Task: estimate the rVV10 result for a nanosheet of rucklidgeite (PbBi2Te4) (2 layers).
Answer: electron affinity 4.63 eV

Task: estimate the rev-vdW-DF2 result for a sheet of Sn2BiSb3Te8 in Cm (1 layer).
Answer: electron affinity 4.47 eV